Simulation summary

When LiGd5 (Pmma) is calculated with r2SCAN meta-GGA, the incompressibility is 32 GPa.
We ran r2SCAN meta-GGA on Ti4BN3 (C2/m) and found that its incompressibility is 266 GPa.
We ran r2SCAN meta-GGA on La11Ni4In9 (Cmmm) and found that its incompressibility is 54 GPa.
When Lu2Ir3Si (R-3m) is calculated with r2SCAN meta-GGA, the incompressibility is 200 GPa.
We ran r2SCAN+rVV10 on Cu5Ge (R32) and found that its incompressibility is 158 GPa.
When LaMg3Ir (Pnma) is calculated with r2SCAN+rVV10, the incompressibility is 50 GPa.
We ran r2SCAN meta-GGA on Sm2RhGe3 (P63/mmc) and found that its incompressibility is 98 GPa.
We ran r2SCAN meta-GGA on K2MgZnF6 (Fm-3m) and found that its incompressibility is 81 GPa.
When Sc3GeSe2 (Fddd) is calculated with r2SCAN+rVV10, the incompressibility is 86 GPa.
We ran r2SCAN meta-GGA on Sr2BeO3 (C2/c) and found that its incompressibility is 86 GPa.
We ran r2SCAN meta-GGA on Nb8CrRh23 (P4/mmm) and found that its incompressibility is 266 GPa.
When ZrRuH3 (Cmcm) is calculated with r2SCAN+rVV10, the incompressibility is 163 GPa.